With r²SCAN+U, we obtain for CsNpF6 (space group R-3, No. 148) a mean Bader atomic volume of cesium of 35.5 Å^3, a mean Bader atomic volume of neptunium of 15.0 Å^3 and a mean Bader atomic volume of fluorine of 17.2 Å^3.
With r²SCAN+rVV10, we obtain for Tl2MnZr2Te6 (space group C2/m, No. 12) a mean Bader atomic volume of thallium of 31.6 Å^3, a mean Bader atomic volume of manganese of 13.9 Å^3, a mean Bader atomic volume of zirconium of 15.3 Å^3 and a mean Bader atomic volume of tellurium of 41.0 Å^3.
With r²SCAN, we obtain for Y3Ir2Pd (space group P4/mmm, No. 123) a mean Bader atomic volume of yttrium of 14.3 Å^3, a mean Bader atomic volume of iridium of 27.0 Å^3 and a mean Bader atomic volume of palladium of 25.9 Å^3.
Calculations on LaNiRhAs2 (space group P4/nmm) with r²SCAN yield a mean Bader atomic volume of lanthanum of 20.2 Å^3, a mean Bader atomic volume of nickel of 13.0 Å^3, a mean Bader atomic volume of rhodium of 18.0 Å^3 and a mean Bader atomic volume of arsenic of 18.5 Å^3.
Calculations on Ta6WMo5 (space group Immm, No. 71) with r²SCAN yield a mean Bader atomic volume of tantalum of 15.3 Å^3, a mean Bader atomic volume of tungsten of 19.4 Å^3 and a mean Bader atomic volume of molybdenum of 17.6 Å^3.
With r²SCAN, we obtain for Zr4Co3Ru (space group Pmmm) a mean Bader atomic volume of zirconium of 14.1 Å^3, a mean Bader atomic volume of cobalt of 18.4 Å^3 and a mean Bader atomic volume of ruthenium of 22.4 Å^3.
With r²SCAN, we obtain for La2MoC2 (space group P4_2/mnm, No. 136) a mean Bader atomic volume of lanthanum of 22.6 Å^3, a mean Bader atomic volume of molybdenum of 17.3 Å^3 and a mean Bader atomic volume of carbon of 14.4 Å^3.
With r²SCAN+rVV10, we obtain for Tl2PmYSe4 (space group P2/m) a mean Bader atomic volume of thallium of 30.7 Å^3, a mean Bader atomic volume of promethium of 19.2 Å^3, a mean Bader atomic volume of yttrium of 15.4 Å^3 and a mean Bader atomic volume of selenium of 34.5 Å^3.
Calculations on BiIn4SnS8 (space group R3m, No. 160) with r²SCAN+rVV10 yield a mean Bader atomic volume of bismuth of 23.3 Å^3, a mean Bader atomic volume of indium of 18.0 Å^3, a mean Bader atomic volume of tin of 28.4 Å^3 and a mean Bader atomic volume of sulfur of 29.1 Å^3.
Calculations on Cs2WBr6 (space group Fm-3m) with r²SCAN+U+rVV10 yield a mean Bader atomic volume of cesium of 36.5 Å^3, a mean Bader atomic volume of tungsten of 14.4 Å^3 and a mean Bader atomic volume of bromine of 36.1 Å^3.
With r²SCAN+rVV10, we obtain for lead monoselenide (space group Cmcm, No. 63) a mean Bader atomic volume of lead of 25.6 Å^3 and a mean Bader atomic volume of selenium of 31.2 Å^3.
Calculations on MgTiSn(PO4)3 (space group R3c, No. 161) with r²SCAN+U yield a mean Bader atomic volume of magnesium of 5.4 Å^3, a mean Bader atomic volume of titanium of 8.1 Å^3, a mean Bader atomic volume of tin of 9.6 Å^3, a mean Bader atomic volume of phosphorus of 2.8 Å^3 and a mean Bader atomic volume of oxygen of 15.9 Å^3.
With r²SCAN, we obtain for Pt2Ag6Au (space group C2/m) a mean Bader atomic volume of platinum of 19.1 Å^3, a mean Bader atomic volume of silver of 15.7 Å^3 and a mean Bader atomic volume of gold of 18.1 Å^3.
With r²SCAN, we obtain for Gd2Co2Br (space group P-6m2, No. 187) a mean Bader atomic volume of gadolinium of 20.1 Å^3, a mean Bader atomic volume of cobalt of 18.8 Å^3 and a mean Bader atomic volume of bromine of 34.1 Å^3.
Calculations on YZr2Fe (space group Immm) with r²SCAN yield a mean Bader atomic volume of yttrium of 17.3 Å^3, a mean Bader atomic volume of zirconium of 22.6 Å^3 and a mean Bader atomic volume of iron of 24.7 Å^3.
Calculations on Li4CuP6O18 (space group P1, No. 1) with r²SCAN+U yield a mean Bader atomic volume of lithium of 3.4 Å^3, a mean Bader atomic volume of copper of 12.1 Å^3, a mean Bader atomic volume of phosphorus of 2.9 Å^3 and a mean Bader atomic volume of oxygen of 17.6 Å^3.
With r²SCAN+rVV10, we obtain for CsICl4 (space group C2/c, No. 15) a mean Bader atomic volume of cesium of 37.1 Å^3, a mean Bader atomic volume of iodine of 28.8 Å^3 and a mean Bader atomic volume of chlorine of 32.3 Å^3.
With r²SCAN, we obtain for NaVMoO6 (space group Cm, No. 8) a mean Bader atomic volume of sodium of 8.4 Å^3, a mean Bader atomic volume of vanadium of 6.9 Å^3, a mean Bader atomic volume of molybdenum of 9.2 Å^3 and a mean Bader atomic volume of oxygen of 15.2 Å^3.
With r²SCAN, we obtain for TiTaPd6 (space group P4/mmm, No. 123) a mean Bader atomic volume of titanium of 9.9 Å^3, a mean Bader atomic volume of tantalum of 13.0 Å^3 and a mean Bader atomic volume of palladium of 16.3 Å^3.
With r²SCAN, we obtain for β-PdBi a mean Bader atomic volume of palladium of 18.9 Å^3 and a mean Bader atomic volume of bismuth of 24.0 Å^3.
With r²SCAN+rVV10, we obtain for C9H6CoN6O2 (space group C2/m) a mean Bader atomic volume of cobalt of 9.0 Å^3, a mean Bader atomic volume of carbon of 9.5 Å^3, a mean Bader atomic volume of oxygen of 15.7 Å^3, a mean Bader atomic volume of nitrogen of 13.3 Å^3 and a mean Bader atomic volume of hydrogen of 5.9 Å^3.
With r²SCAN+rVV10, we obtain for Si5H8Cl4 (space group I-4, No. 82) a mean Bader atomic volume of silicon of 11.7 Å^3, a mean Bader atomic volume of hydrogen of 12.2 Å^3 and a mean Bader atomic volume of chlorine of 31.0 Å^3.
With r²SCAN, we obtain for TiW4 (space group C2/m) a mean Bader atomic volume of titanium of 9.8 Å^3 and a mean Bader atomic volume of tungsten of 17.4 Å^3.
With r²SCAN, we obtain for ZrNiCd (space group Cmcm, No. 63) a mean Bader atomic volume of zirconium of 14.9 Å^3, a mean Bader atomic volume of nickel of 16.2 Å^3 and a mean Bader atomic volume of cadmium of 22.6 Å^3.